Simulation summary

With r2SCAN ΔSCF on r2SCAN+rVV10 geometries, we obtain for a surface W atom (bonded to 10 W, and to F of the adsorbate; 0.1 Å above the adsorbate-free surface's top heavy atom; one of 7 alike) beside the adsorbed product of the step WF5* → WF4* + F* (earlier: WF6 dissociates at its bond to F) on bare W(110) (coverage 0.88 per nm²) (remark: its lab check passed, but had no case like this; the product may have lower forms) a W 4f7/2 binding energy (referenced to the Fermi level, calibrated to one measured line) of 31.45 eV, a W 4f7/2 relative binding energy (substrate line set to zero) of 0.06 eV, an initial-state part of BE(W 4f7/2) − BE(substrate W 4f7/2) of 0.23 eV and a core-hole screening contribution to the W 4f7/2 BE shift relative to the substrate signal of -0.17 eV.